| formula | system | theory | result |
|---|---|---|---|
| gas-phase protolysis WH2Cp2 + PH3 → WH(PH2)Cp2 + H2 | - | ωB97X-D3(BJ) | distance between the W and H atoms of the reacting bond in the first reactant 1.70 Å; W-H Mayer BO (reacting bond, reactant 1) 0.90; Hirshfeld stockholder charge of the first reactant's tungsten atom 0.17 e; H–P bond length (reacting bond, second reactant) 1.42 Å; Mayer's bond order for the reacting hydrogen-phosphorus bond in the second-listed reactant 0.98 |
| reactant complex of the gas-phase ligand exchange WH2Cp2 + BCl3 → WHCp2Cl + BHCl2 | in the singlet electronic state | ωB97X-D3(BJ) | W-H internuclear distance for the bond broken in going from reactants to products 1.81 Å; Mayer bond order of the W–H bond broken in the reaction 0.47; B-Cl internuclear distance for the bond broken in going from reactants to products 1.82 Å; Mayer bond order of the B–Cl bond broken in the reaction 1.14; W-Cl bond distance (bond that forms during the reaction) 3.74 Å; W–Cl Mayer BO (bond made in the reaction) 0.04 |
| the gas-phase ligand exchange W(CH3)6 + GeH4 → WH(CH3)5 + GeH3CH3 | - | ωB97X-D3(BJ) | new W–H bond length in the first product 1.68 Å; Mayer's bond order for the new tungsten-hydrogen bond in the first-listed product 0.91; Hirshfeld atomic charge of tungsten in product 1 0.58 e; new Ge–C bond length in the second product 1.95 Å; BO_Mayer(Ge–C) of the new bond in product 2 1.06; q(Ge) (Hirshfeld, second product) 0.28 e |